Simulation summary

According to HSE06 hybrid DFT, CN₂Ru₃ (Amm2) (lattice fixed to that of Ta₃CN₂) has a density of states N(E) averaged over approximately E_F ± 0.2 eV of 0.418 states/eV per atom.

At the r2SCAN meta-GGA level, CuLaSi (P6₃/mmc) (uniaxial [112̄0] strain of -4.5%) shows a density of states N(E) averaged over approximately E_F ± 0.2 eV of 0.615 states/eV per atom, an energy relative to the unstrained structure of 17.49 meV atom⁻¹ and a uniaxial normal stress (compression negative) of -4.632 GPa.

According to DFT (PBEsol), AuNTi₃ (Pm3̄m) (+2% equibiaxial strain in (001)) has a density of states N(E) averaged over approximately E_F ± 0.2 eV of 0.910 states/eV per atom, a spin polarisation near the Fermi level of 22.29 %, a maximum local spin moment of 0.188 μB, an energy relative to the unstrained structure of 10.71 meV atom⁻¹ and a mean in-plane normal stress in the tension-positive convention of 6.616 GPa.

At the r2SCAN meta-GGA level, AlBIn₄Ir₄ (C2/m) shows a density of states N(E) averaged over approximately E_F ± 0.2 eV of 0.314 states/eV per atom.

At the r2SCAN meta-GGA level, ordered ZnIn₀.₅Ga₀.₅ (P4/mmm) shows a density of states N(E) averaged over approximately E_F ± 0.2 eV of 0.331 states/eV per atom.

At the TM level, L12 Rh₃Ta shows a density of states N(E) averaged over approximately E_F ± 0.2 eV of 0.510 states/eV per atom and an average Fermi velocity of 5.340 10⁵ m/s.

At the AM05 level, Al₂Co₃Ge₂ (Immm) shows a density of states N(E) averaged over approximately E_F ± 0.2 eV of 0.481 states/eV per atom.

At the HSE06 hybrid DFT level, AuBa₂ (P3̄m1) shows a density of states N(E) averaged over approximately E_F ± 0.2 eV of 0.693 states/eV per atom, an average Fermi velocity of 4.916 10⁵ m/s, a G_H of 5.57 GPa, a VRH-averaged elastic modulus E of 14.39 GPa, an elastic modulus C11 of 25.42 GPa and an elastic modulus C12 of 8.39 GPa.

At the HISS level, P₂Ru₂Sr (I4/mmm) shows a density of states N(E) averaged over approximately E_F ± 0.2 eV of 0.213 states/eV per atom.

According to HSE06 hybrid DFT, Co2NiAl (P4/mmm) (-3% uniaxial strain along [110], other dimensions held) has a density of states N(E) averaged over approximately E_F ± 0.2 eV of 0.266 states/eV per atom, a spin polarisation near the Fermi level of 1.05 %, a maximum local spin moment of 1.964 μB, an energy relative to the unstrained structure of 14.08 meV atom⁻¹ and a uniaxial normal stress (compression negative) of -13.62 GPa.

According to DFT-LDA, Ba₂CuNi (Amm2) has a density of states N(E) averaged over approximately E_F ± 0.2 eV of 0.843 states/eV per atom and an average Fermi velocity of 3.363 10⁵ m/s.

At the DFT-LDA level, antiperovskite InNSc₃ shows a density of states N(E) averaged over approximately E_F ± 0.2 eV of 0.476 states/eV per atom.

At the DFT-LDA level, AlZn₃ (P6₃/mmc) shows a density of states N(E) averaged over approximately E_F ± 0.2 eV of 0.292 states/eV per atom.

According to r2SCAN meta-GGA, Ge₂Mo₂TaTi (P4mm) has a density of states N(E) averaged over approximately E_F ± 0.2 eV of 0.698 states/eV per atom.

At the HSE06 hybrid DFT level, BaCu₂In (R3̄m) shows a density of states N(E) averaged over approximately E_F ± 0.2 eV of 0.558 states/eV per atom, an average Fermi velocity of 5.418 10⁵ m/s, a G_H of 18.63 GPa, a VRH-averaged elastic modulus E of 48.79 GPa, an elastic modulus C11 of 97.27 GPa and an elastic modulus C12 of 44.50 GPa.

At the r2SCAN meta-GGA level, CaLa₂Ru (P4/mmm) shows a density of states N(E) averaged over approximately E_F ± 0.2 eV of 0.976 states/eV per atom, an unscreened plasma energy averaged over polarisation directions of 2.898 eV, an ω_p (basal plane) of 3.046 eV, a bare c-axis plasma frequency ω_p,c of 2.578 eV, an orientationally averaged ρλ figure of merit of 22.10 10⁻¹⁶ Ω m² and a product of resistivity and electron mean free path in the ab plane of 19.54 10⁻¹⁶ Ω m².

At the WC level, Mg₅Sr (P6/mmm) (lattice fixed to that of SrIn₅) shows a density of states N(E) averaged over approximately E_F ± 0.2 eV of 0.502 states/eV per atom.

According to DFT (PBEsol), Pt2RhCu3 (P4/mmm) has a density of states N(E) averaged over approximately E_F ± 0.2 eV of 1.223 states/eV per atom, a spin polarisation near the Fermi level of -15.78 %, a G_H of 68.22 GPa, a VRH-averaged elastic modulus E of 185.7 GPa, an elastic modulus C11 of 331.1 GPa and an elastic modulus C12 of 157.8 GPa.

According to SCAN+rVV10, SiPb (Iba2) has a density of states N(E) averaged over approximately E_F ± 0.2 eV of 0.255 states/eV per atom.

According to SG4, GaMgRu (Pmmm) (+2.4% equibiaxial strain in (100)) has a density of states N(E) averaged over approximately E_F ± 0.2 eV of 0.698 states/eV per atom, an average Fermi velocity of 4.094 10⁵ m/s, an energy relative to the unstrained structure of 8.180 meV atom⁻¹ and a mean in-plane normal stress in the tension-positive convention of 2.911 GPa.

According to r2SCAN meta-GGA, ordered V₃Ge₀.₅Si₀.₅ (Pm3̄) has a density of states N(E) averaged over approximately E_F ± 0.2 eV of 1.393 states/eV per atom.

According to WC, Ge₂NbRh₃ (P4/mmm) has a density of states N(E) averaged over approximately E_F ± 0.2 eV of 0.855 states/eV per atom.

According to TASK, CoNiTe2O2 (P4mm) (+2.4% biaxial strain in the (001) plane, other dimensions held) has a density of states N(E) averaged over approximately E_F ± 0.2 eV of 0.563 states/eV per atom, a spin polarisation near the Fermi level of -13.94 % and a maximum local spin moment of 2.567 μB.

At the rVV10 level, Ti2W2CN3 (Pmm2) (remark: doubtful: the average over energy may be far from the value at the Fermi level itself, and can even change the other way) shows a density of states N(E) averaged over approximately E_F ± 0.2 eV of 0.314 states/eV per atom.

According to DFT (PBEsol), Ca₅Mg (P6̄m2) has a density of states N(E) averaged over approximately E_F ± 0.2 eV of 1.218 states/eV per atom, an unscreened plasma energy averaged over polarisation directions of 3.075 eV, an ω_p (basal plane) of 2.624 eV, a bare c-axis plasma frequency ω_p,c of 3.820 eV, an orientationally averaged ρλ figure of merit of 20.49 10⁻¹⁶ Ω m² and a product of resistivity and electron mean free path in the ab plane of 24.98 10⁻¹⁶ Ω m².

At the HSE12 level, CuNiRuTa (Pmmm) shows a density of states N(E) averaged over approximately E_F ± 0.2 eV of 0.117 states/eV per atom.

At the OFR2 level, Cu₂Ni (P3̄m1) shows a density of states N(E) averaged over approximately E_F ± 0.2 eV of 0.586 states/eV per atom and an average Fermi velocity of 4.821 10⁵ m/s.

At the r2SCAN+D4 level, La2InCd (P4/mmm) shows a density of states N(E) averaged over approximately E_F ± 0.2 eV of 0.987 states/eV per atom and an average Fermi velocity of 2.594 10⁵ m/s.

According to BLYP, Al₃SiSr (I4mm) (remark: doubtful) has a density of states N(E) averaged over approximately E_F ± 0.2 eV of 0.329 states/eV per atom.

At the HSE06 hybrid DFT level, GeMoO₂ (C2/m) (-2% equibiaxial strain in (010)) shows a density of states N(E) averaged over approximately E_F ± 0.2 eV of 0.268 states/eV per atom, an average Fermi velocity of 7.227 10⁵ m/s and a mean in-plane normal stress in the tension-positive convention of -6.366 GPa.

At the r2SCAN+rVV10 level, SrLaZr2O6 (I-42m) (on the lattice of SrLaTi2O6) shows a density of states N(E) averaged over approximately E_F ± 0.2 eV of 0.281 states/eV per atom.

At the rMS-RPBEl level, ordered GaAs₀.₅Sb₀.₅ (P4/nmm) (lattice fixed to that of In₂AsSb) shows a density of states N(E) averaged over approximately E_F ± 0.2 eV of 0.404 states/eV per atom.